First-principles data

Task: estimate the HSE06 result for N_O with added H near the a-SiO2/a-InGaZnO4 interface (6.3 Å into the amorphous InGaZnO4 from interface 2) (remark: one site in one model; includes a wider rearrangement of the stack; an unsure charge correction; its depth differs with its charge; the passivant doesn't stay bonded at the defect; not checked against measurements).
Answer: detachment energy of hydrogen as a free atom, with the charge state staying at +5 3.59 eV, detachment energy of hydrogen as a free atom, with the charge state staying at +4 3.47 eV, H binding energy with EF at the valence band edge of a-InGaZnO4 (free-atom reference, positive = bound) 5.67 eV and detachment energy of hydrogen as a free atom when the Fermi level lies at midgap of amorphous InGaZnO4 4.36 eV

Task: estimate the HSE06 result for interstitial H near the interface of amorphous La2O3 on amorphous SiO2 (2.8 Å into the amorphous La2O3 from interface 1, bonded to 1 La + 1 O at charge +1, bonded to 4 La at charge -1, Fermi level at the VBM of amorphous La2O3, against H2 molecules) (remark: one site in one model; not converged with the cell's size; its depth differs with its charge; not checked against measurements).
Answer: formation energy for a defect charge of -1 3.31 eV